formula, space group, case, theory, remark, result
NiTi(001), P2_1/m, 9.3 Å film, r2SCAN+rVV10, doubtful: it includes the strain energy of another functional's geometry, specific surface energy 2.10 J/m2
Ba2HfSe4, P2_1/m, -, HSE06 hybrid DFT, -, formation energy per atom -1.94 eV atom⁻¹
Pt3Al, I4/mcm, "Cu_{Al} defect, 1 in 8", r2SCAN meta-GGA, -, ΔE_sub 2.80 eV
HfTi2TaN4, P3m1, -, GGA-PBEsol, -, formation energy per atom -1.67 eV atom⁻¹
MnIrCoAl, F-43m, -, GGA-PBEsol, -, length of lattice vector a 5.834 Å
Hf3ZrN3(11-20), R3m, 6.4 Å film, SevenNet-0 (machine-learned potential), -, specific surface energy 1.60 J/m2
D022 TaAl3, I4/mmm, -, GGA-PBEsol, -, density of electronic states g(E) within roughly 0.4 eV on either side of the Fermi level 0.185 states/eV per atom
MgLaAgSi2(100), I-4m2, 8.5 Å film, DFT-LDA, -, work function 3.94 eV
TlInF3(110), C2/m, 4.2 Å film, vdW-DF-cx, -, VBM depth below vacuum 6.38 eV
Ti5Mn4Cu, P4/mmm, "(110) surface, 4.2 Å film", r2SCAN meta-GGA, doubtful, magnetization M 0.50 Bohr magnetons per atom
BaNiO3, P6_3mc, "Mg_{Ni} defect, 1 in 6", GGA-PBEsol, -, calculated width of the largest electronic gap close to E_F 1.131 eV; calculated highest occupied to lowest unoccupied eigenvalue gap 0.000 eV
Sc2Ru3Al(100), Cmmm, 6.5 Å film, GGA-PBEsol, doubtful, density of electronic states g(E) within roughly 0.2 eV on either side of the Fermi level 1.113 states/eV per atom